Calculated properties

DFT-r2SCAN predicts that Ga6 N1 P5 (P3m1) (-1% (0001) biaxial strain) has an energy relative to the unstrained cell of 2.549 meV/atom and a mean in-plane stress, positive in tension of -2.188 GPa.
DFT-r2SCAN gives Ba2Sc3GaO8 (barium scandium gallium oxide) (P3) a volume of 17.9 Å³ per atom.
DFT (LDA) predicts that ScMnFe2C (scandium manganese iron carbide) (P4/mmm) (remark: doubtful) has a volume of 10.6 Å³ per atom.
LMBJ predicts that Mg2Hg2ZnS5 (magnesium mercury zinc sulfide) (R3m) has a hole mass (harmonic mean over directions) of 0.572 m_e.
DFT-r2SCAN gives intermetallic MnPt6In (P4/mmm) a reflectance at 589 nm of 59.40 %, a refractive index at 589 nm of 3.408, an extinction coefficient at 589 nm of 3.761, a refractive index at 193 nm of 1.654 and an extinction coefficient at 193 nm of 1.698.
DFT (LDA) predicts that CdWN2 (cadmium tungsten nitride) (P6_3/mmc) (with the lattice vectors of ZnWN2) has a hole mass (harmonic mean over directions) of 0.804 m_e.
MACE-MPA-0 (machine-learned potential) gives intermetallic Sn3PtNi12 (P4/mmm) a formation energy of -0.14 eV per atom.
r2SCAN+D3(BJ) gives C4H8N2O4 (C2/m) a lowest optical phonon at the zone centre (negative if imaginary) of 88.43 cm⁻¹.